Calculated properties

Formula; Case; Theory; Remark; Apparent activation energy relative to the separated reactants [eV]; Activation energy E_a referenced to the adsorbed state [eV]; Shift of the transition-state energy by the inhibitor, inhibited less uninhibited surface, each at its best site [eV]
clean Ru(0001) surface; "reaction Ru(EtCp)2 → C14H17Ru* + H* (by C-H scission; Ru(EtCp)2 = bis(ethylcyclopentadienyl)ruthenium) at a full inhibitor layer of benzenethiol (bound by PhSH → C6H5* + S* + ½ H2; 1.9 per nm²), 1.57 nm² supercell"; rev-vdW-DF2//r2SCAN+rVV10; "not checked against measurements; an unconfirmed saddle; the inhibitors move aside, over an unknown barrier"; 2.69; 3.46; 4.52
clean W(110) surface; "reaction Mo(NtBu)2(NMe2)2 → Mo(NtBu)2(NMe2)* + NMe2* (Mo(NtBu)2(NMe2)2 = bis(tert-butylimido)bis(dimethylamido)molybdenum) at a full inhibitor layer of butanal (bound by butanal → C4H7O* + ½ H2; 4.0 per nm²), 1.48 nm² supercell"; optB88-vdW//r2SCAN+rVV10; "not checked against measurements; a structure isn't fully relaxed; from a constrained structure, not a true saddle; the inhibitors move aside, over an unknown barrier"; 3.90; 4.89; 8.70